orthorhombic dicobalt trioxide (Pbcn) by r2SCAN => density 6.76 g/cm³, energy above competing phases 43 meV/atom, cohesive energy 4.88 eV/atom; vs lab value: Co2O3 (phase not stated): density = 5.18 g/cm³ (given as specific gravity)
cubic Ga8InRu3Ho3 (Pm-3m) by r2SCAN => density 9.36 g/cm³, energy above competing phases -19 meV/atom, states at Fermi level 0.33 per eV per atom
Fe3Co3Zn2 (Amm2) by r2SCAN => density 8.37 g/cm³, cohesive energy 3.97 eV/atom, states at Fermi level 0.404 per eV per atom
monoclinic Ti4Te5 (C2/m), non-spin-polarized by r²SCAN+rVV10 => density 6.45 g/cm³, cohesive energy 4.41 eV/atom, states at Fermi level 0.719 per eV per atom
tetragonal TiSrC (P4/nmm) by r2SCAN => density 3.12 g/cm³, energy above competing phases 276 meV/atom, cohesive energy 5.07 eV/atom, states at Fermi level 0.46 per eV per atom
orthorhombic Au3W2P5 (Pmn2_1) by r²SCAN+rVV10 => density 11.57 g/cm³, energy above competing phases 117 meV/atom, cohesive energy 4.76 eV/atom, states at Fermi level 0.19 per eV per atom
Pt2ScInTe5 (C2/m), no spin by r²SCAN+rVV10 => density 8.36 g/cm³, cohesive energy 4.22 eV/atom, states at Fermi level 0.232 per eV per atom
orthorhombic Ni3Hf2As3 (Pnma), non-spin-polarized by r²SCAN+rVV10 => density 10.58 g/cm³, cohesive energy 5.39 eV/atom, states at Fermi level 0.508 per eV per atom
Cu2Mo2S5 (P-1) by r²SCAN+rVV10 => density 5.17 g/cm³, energy above competing phases 27 meV/atom, cohesive energy 4.67 eV/atom, states at Fermi level 0.08 per eV per atom
monoclinic AgAuO2H2 (C2) by r²SCAN+rVV10 => density 7.99 g/cm³, energy above competing phases 126 meV/atom, cohesive energy 3.39 eV/atom
Li2Mn2GaTe5 (P21) by r2SCAN => density 4.51 g/cm³, energy above competing phases 68 meV/atom, cohesive energy 3.03 eV/atom, states at Fermi level 0.30 per eV per atom
tetragonal silicon(IV) sulfide by r²SCAN+rVV10 => density 2.35 g/cm³, cohesive energy 4.40 eV/atom; vs lab value: SiS2 (Ibam): density = 2020 kg/m³, or 2.02 g/cm³ (298 K), cohesive energy = 4.21 eV per atom (heats of formation)
rhombohedral WInN3 (R-3) by r2SCAN => density 9.37 g/cm³, cohesive energy 5.18 eV/atom
orthorhombic BiIn5Ca2 (Pbam) by r2SCAN => density 6.69 g/cm³, energy above competing phases 50 meV/atom, cohesive energy 2.73 eV/atom, states at Fermi level 0.43 per eV per atom
LiScGeS4 (P4122) by r²SCAN+rVV10 => density 3.05 g/cm³, energy above competing phases 95 meV/atom, cohesive energy 4.40 eV/atom
RbNdNb2O6 (P-1), no spin by r2SCAN => density 5.07 g/cm³, states at Fermi level 0.144 per eV per atom
monoclinic Nb5N4 (Cm) by r2SCAN => density 8.19 g/cm³, energy above competing phases 48 meV/atom, cohesive energy 6.90 eV/atom, states at Fermi level 0.21 per eV per atom
CoBi3 (P21/c) by r²SCAN+rVV10 => density 10.93 g/cm³, energy above competing phases 133 meV/atom, cohesive energy 3.02 eV/atom, states at Fermi level 0.51 per eV per atom
rhombohedral AuNiS2 (R-3m) by r2SCAN => density 7.54 g/cm³, energy above competing phases -2 meV/atom, cohesive energy 3.83 eV/atom, states at Fermi level 0.38 per eV per atom
monoclinic FeMnO3 (Cc) by r²SCAN+U => density 5.16 g/cm³, energy above competing phases 32 meV/atom; vs lab value: FeMnO3 (bixbyite, Ia-3): density = 5.032 g/cm³ (X-ray)
Ga3MoO6 (P-3m1) by r²SCAN+rVV10 => density 6.32 g/cm³, energy above competing phases 112 meV/atom, cohesive energy 5.20 eV/atom
orthorhombic YGeF7 (Pmmn) by r²SCAN+rVV10 => density 4.64 g/cm³, cohesive energy 5.05 eV/atom
monoclinic SnMnBi2S6 (P2_1/c) by r²SCAN+rVV10 => density 5.88 g/cm³, energy above competing phases 20 meV/atom, cohesive energy 3.63 eV/atom
monoclinic ordered Zr0.5Ti0.5O2 (P2/c) by r2SCAN => density 5.30 g/cm³, energy above competing phases 5 meV/atom, cohesive energy 7.15 eV/atom; vs lab value: Zr0.5Ti0.5O2 (orthorhombic, Pbcn): density = 5.15 g/cm³ (theoretical density from unit cell)
triclinic WRuCu2O6 (P-1) by r2SCAN => density 7.40 g/cm³, energy above competing phases 58 meV/atom, cohesive energy 5.29 eV/atom, states at Fermi level 0.16 per eV per atom
hexagonal Zn2Er (P6/mmm) by r2SCAN => density 8.58 g/cm³, states at Fermi level 0.518 per eV per atom
tetragonal FeSr2LiN2 (P4_2/mmc) by r2SCAN => density 4.07 g/cm³, energy above competing phases 42 meV/atom, cohesive energy 3.83 eV/atom, states at Fermi level 0.01 per eV per atom
trigonal MoV2S6 (P3m1) by r²SCAN+rVV10 => density 4.05 g/cm³, energy above competing phases 24 meV/atom, cohesive energy 4.83 eV/atom, states at Fermi level 0.18 per eV per atom
monoclinic BaAl2O6Te (Pm) by r2SCAN => density 4.62 g/cm³, energy above competing phases 131 meV/atom, cohesive energy 5.43 eV/atom
triclinic ZnSiO2 (P1) by r2SCAN => density 3.45 g/cm³, energy above competing phases 39 meV/atom, cohesive energy 5.18 eV/atom, states at Fermi level 0.05 per eV per atom
orthorhombic InTlSiF6 (Fmm2) by r²SCAN+rVV10 => density 5.37 g/cm³, energy above competing phases 18 meV/atom, cohesive energy 4.47 eV/atom
Cu2Zr2O5 (P-1) by r2SCAN => density 6.18 g/cm³, energy above competing phases 73 meV/atom, cohesive energy 6.30 eV/atom